Simulation summary

Within DFT (PBEsol), randomly placed Zr atoms on Ta sites in Ta (space group Im-3m) (12.0 per 100 lattice sites) is found to have a minimum Zr–Zr nearest-neighbor distance of 2.89 Å, a shortest Zr–Ta distance of 2.78 Å and a minimum Ta–Ta nearest-neighbor distance of 2.69 Å.